{"formula": "α-cristobalite SiO2(101) with 4.9 single silanols per nm²", "case": "O atom (in C9H17HfN2O3; bonded to 2 O) of the adsorbed product of the step O-Hf(C5H5)(NMe2)2* + O3 → O-Hf(C5H5)(NMe2)(NMeCH2-OOOH)* (earlier: HfCp(NMe2)3 binds at O-H and loses NMe2 as HNMe2), coverage 0.61 per nm²", "xc": "HSE06 ΔSCF on r2SCAN+rVV10 geometries", "remark": "its lab check passed, but had no case like this; the product may have lower forms; less sure, as electrons probably drifted into a level that the hole pulls down", "core-level O 1s binding energy (from the vacuum level of the adsorbate-free surface, calibrated to one measured line) [eV]": 540.86, "core-level O 1s binding-energy shift (relative to the substrate's own line) [eV]": 2.91}